Calculated properties

- V6RhCo (space group Pm-3), neutral Co vacancy, 32-atom cell: DFT (r2SCAN) DOS near E_F (about ±0.4 eV) 1.001 states/eV per atom
- TaNb2Ge2 (space group P4/mbm), As substituting for Ge, 1 in 12: DFT (r2SCAN) DOS near E_F (about ±0.4 eV) 0.525 states/eV per atom
- MoVSe3Te (space group P3m1): r2SCAN+rVV10 DOS near E_F (about ±0.4 eV) 0.276 states/eV per atom, near-E_F spin polarization 5.02 %, maximum atom-resolved spin moment 1.186 μ_B
- Nb4ZnC2P (space group P-6m2), neutral P vacancy, 32-atom cell: DFT (r2SCAN) DOS near E_F (about ±0.4 eV) 0.374 states/eV per atom
- lanthanum rhodium antimonide (La₆RhSb₂) (space group P31m), Sn-for-Sb substitution, 1 out of 6: DFT (r2SCAN) DOS near E_F (about ±0.4 eV) 1.123 states/eV per atom
- orthorhombic molybdenum hemicarbide, Si-for-C substitution, Si doping level: 12.5%: BEEF-vdW DOS near E_F (about ±0.4 eV) 0.635 states/eV per atom
- beta1-Cu₃Al (space group Fm-3m), Bi-for-Al substitution, Bi doping level: 25%: hybrid DFT (HSE06) (remark: doubtful) DOS near E_F (about ±0.4 eV) 0.259 states/eV per atom
- Hf4CuGa (space group P4/mcc), neutral Hf vacancy, 24-atom cell: hybrid DFT (HSE06) DOS near E_F (about ±0.4 eV) 0.711 states/eV per atom
- Mg4Ag3In (space group P4/mmm): optB86b-vdW DOS near E_F (about ±0.4 eV) 0.276 states/eV per atom
- Hf-Pd-Al compound Hf₂PdAl₃ (space group P6₃/mmc): HSEsol DOS near E_F (about ±0.4 eV) 0.604 states/eV per atom
- La-Rh-Pd-Ga compound LaRhPdGa₂ (space group I-4m2): HSEsol DOS near E_F (about ±0.4 eV) 0.446 states/eV per atom
- tantalum niobium carbide (Ta₃NbC) (space group P-1): DFT (r2SCAN) DOS near E_F (about ±0.4 eV) 0.639 states/eV per atom
- SrPdZnGa (space group R3m), neutral Pd vacancy, 32-atom cell: hybrid DFT (HSE06) DOS near E_F (about ±0.4 eV) 0.396 states/eV per atom
- La-Al-Bi compound La₆AlBi (space group P4/mmm), neutral missing Bi atom, 32 atoms/cell: hybrid DFT (HSE06) DOS near E_F (about ±0.4 eV) 1.074 states/eV per atom
- Be-Hf compound Be₁₇Hf₂ (space group R-3m), Ti-for-Hf substitution, 1 out of 4: DFT-PBEsol DOS near E_F (about ±0.4 eV) 0.169 states/eV per atom
- barium magnesium aluminum silicide (BaMgAl₂Si) (space group Imm2), neutral missing Al atom (4-fold site), 25 atoms/cell: r2SCAN+D3(BJ)-ATM DOS near E_F (about ±0.4 eV) 0.308 states/eV per atom
- lanthanum platinum gold silicide (La₂Pt₃AuSi₄) (space group P-4m2), neutral Pt-on-Si antisite defect (site 1 of 3), 30 atoms/cell: vdW-DF3-opt1 DOS near E_F (about ±0.4 eV) 0.509 states/eV per atom
- cobalt iridium silicide (CoIrSi₄) (space group P4/mmm), neutral interstitial Co, 24 atoms/cell: DFT (r2SCAN) DOS near E_F (about ±0.4 eV) 0.282 states/eV per atom
- wolfram (W), substitutional Ta impurity, 1 out of 32: r2SCAN+rVV10 DOS near E_F (about ±0.4 eV) 0.430 states/eV per atom
- full-Heusler Co₂FeSi, Pt-for-Fe substitution, Pt doping level: 25%: PBEsol+SOC DOS near E_F (about ±0.4 eV) 0.894 states/eV per atom, total spin moment m_s of the cell 17.57 μ_B, maximum atom-resolved spin moment 2.738 μ_B, magnitude of the largest atomic orbital magnetic moment 0.049 μ_B
- filled β-Mn-type Mo₃Pd₂N, C-for-N substitution, 1 out of 4: DFT-PBEsol DOS near E_F (about ±0.4 eV) 0.593 states/eV per atom
- Si3GeSn2 (space group P3m1), Al substituting for Si (site 5 of 6), 1 in 18: DFT (r2SCAN) DOS near E_F (about ±0.4 eV) 0.125 states/eV per atom
- zirconium tantalum nitride (Zr₄TaN₄) (space group I4/m), neutral Ta-on-Zr antisite defect, 36 atoms/cell: DFT-PBEsol DOS near E_F (about ±0.4 eV) 0.322 states/eV per atom
- Ti₃VC₂N₂ (space group Cm): DFT-PBEsol DOS near E_F (about ±0.4 eV) 0.403 states/eV per atom
- skutterudite ThPt₄Ge₁₂: DFT (r2SCAN) DOS near E_F (about ±0.4 eV) 0.434 states/eV per atom
- rhodium platinum nickel germanide (RhPtNi₂Ge₂) (space group P4mm): DFT (r2SCAN) DOS near E_F (about ±0.4 eV) 0.470 states/eV per atom
- copper germanium sulphide (Cu₂GeS₃) (space group Imm2): r2SCAN+rVV10 DOS near E_F (about ±0.4 eV) 0.108 states/eV per atom
- Sn₇Ge₂Si₅ (space group Imm2), As-for-Sn substitution (site 6 of 7), 1 out of 14: DFT-PBEsol (remark: doubtful: it relaxed to a cell whose proportions differ from the given one's by over 8%) DOS near E_F (about ±0.4 eV) 0.216 states/eV per atom
- protactinium diphosphide (PaP₂) (space group P4/nmm), neutral missing P atom (5-fold site), 24 atoms/cell: DFT-PBEsol DOS near E_F (about ±0.4 eV) 0.966 states/eV per atom
- La-In-Al compound LaInAl (space group P31m), Ag-for-In substitution, 1 out of 9: DFT-PBEsol DOS near E_F (about ±0.4 eV) 0.642 states/eV per atom
- yttrium iridium germanide (Y₄Ir₇Ge₆) (space group Im-3m): hybrid DFT (HSE06) DOS near E_F (about ±0.4 eV) 0.284 states/eV per atom
- W-Ru-Co compound W₂Ru₅Co (space group Amm2), Zr-for-W substitution (site 1 of 2), 1 out of 8: hybrid DFT (HSE06) DOS near E_F (about ±0.4 eV) 0.717 states/eV per atom